Simulation summary

* interstitial hydrogen impurity at the [1-10]-axis Σ9 (221) symmetric tilt boundary in NiAl (CsCl prototype), GB solute coverage = 1.35 atoms nm⁻²: DFT (r2SCAN) (remark: not checked against measurements; a lower structure may exist) most-stable-site segregation energy, bulk NiAl same-site reference, negative when bound -0.57 eV